Simulation summary

crystal	system	method	remark	result
Cl–Si(100)(2×1) with one Si–Cl bond per dimer atom	C atom (in CF2; bonded to 2 F, and to 2 Si of the surface) of reacted CF2 (inserted into a surface Si-Si bond), coverage = 0.85/nm2	r²SCAN+rVV10	other products may be lower	r(C-F) 1.39 Å; C–Si bond length to the surface 1.92 Å; height relative to the topmost heavy atom of the surface before adsorption -1.0 Å
clean α-Al2O3(0001) surface	C atom (bonded to 2 F and C, and to Al of the surface) of intact adsorbed hexafluorobutadiene, coverage = 0.73/nm2	r²SCAN+rVV10	-	r(C-F) 1.38 Å; bonded C–C distance 1.50 Å; C–Al bond length to the surface 2.06 Å; height relative to the topmost heavy atom of the surface before adsorption 2.4 Å
TiSi2(001) (Strukturbericht C54, clean surface)	C atom (in C4F3; bonded to F and C, and to Si and Ti of the surface) of reacted hexafluorobutadiene (split into C4F3 (on Si and Ti) and 3 × F (on Ti)), coverage = 0.64/nm2	r²SCAN+rVV10	the thin slab distorts; the surface is metastable, as it has a lower form; other products may be lower	r(C-F) 1.34 Å; bonded C–C distance 1.39 Å; C–Si bond length to the surface 1.90 Å; C–Ti bond length to the surface 2.52 Å; height relative to the topmost heavy atom of the surface before adsorption 1.6 Å
(2×2)-O/Ru(0001) (0.25 ML, hcp hollow)	C atom (bonded to F and 2 C, and to Ru of the surface; one of 2 alike) of intact adsorbed hexafluorobutadiene, coverage = 0.99/nm2	r²SCAN+rVV10	at best metastable, as a reacted form is lower; a bond of the surface opens	r(C-F) 1.37 Å; minimum bond distance r_min(C–C) 1.43 Å; C-C bond length (max) 1.55 Å; C–Ru bond length to the surface 2.15 Å; height relative to the topmost heavy atom of the surface before adsorption 1.0 Å